Calculated properties

crystal & case & theory & remark & result \\
\hline
pristine Rh(111) & N atom (in C6H18HfN3; bonded to 2 C and Hf, and to Rh of the surface; one of 2 alike) of the adsorbed product of the step Hf(NMe2)4 → Hf(NMe2)3* + NMe2*, adsorbed at an areal density of 1.01/nm² & PBEsol ΔSCF on r²SCAN+rVV10 geometries & its lab check passed, but had no case like this; the product may have lower forms & core-level N 1s binding energy (from the Fermi level, calibrated to one measured line) 398.63 eV \\
Al(C2H5)2I adsorbed on Al/Sc-terminated Al3Sc(111) & - & rev-vdW-DF2 & this method missed its lab check on binding energies; an adsorbate has partly split; some starts fell apart, so it may be short-lived & harmonic free energy of adsorption at 10 Pa (200 °C) -0.61 eV; harmonic free energy of adsorption at 10 Pa (300 °C) -0.33 eV; harmonic free energy of adsorption at 10 Pa (400 °C) -0.05 eV \\
amorphous oxide with a metal composition of In:Ga:Zn = 1:3:6 & O atom (neighbours Ga at 1.88 Å (which has 4 O), Zn at 2.03 Å (4 O), Zn at 2.04 Å (4 O), Zn at 2.08 Å (3 O); 2.91 Å from the defect) at interstitial H (charge -1; as H on metal; nearest metals Zn at 1.7 Å, Zn at 1.7 Å, Zn at 2.9 Å, Ga at 3.0 Å and Zn at 3.3 Å) & r2SCAN & not checked against measurements; a learned potential made the glass; usually not the lowest form at this charge; includes a lasting rearrangement of the glass; without the cell's charged background, about 0.2 eV higher per unit of positive charge; with the core hole its sign may differ & initial-state O 1s binding-energy shift (relative to its element's mean in the defect-free film) 0.81 eV; initial-state O 1s binding-energy shift (relative to the same atom without the defect) 0.61 eV \\
metathesis reaction WF$_6$ + Zn(C$_2$H$_5$)$_2$ → W(C$_2$H$_5$)F$_5$ + Zn(C$_2$H$_5$)F in the gas phase & - & PBE0-D3(BJ)//ωB97X-D3(BJ) & not checked against measurements & activation enthalpy at 298 K (from separated reactants, singlet path) 59.6 kJ/mol \\